DFT results

PET-OMat-S (machine-learned potential) run on TiSe in Pnma finished: formation energy = -1.11 eV per atom [lab value: TiSe (phase not stated): formation enthalpy = -222 kJ/mol (298.15 K, provisional value, uncertainty 42 kJ/mol, phase homogeneity range uncertain, calorimetry)]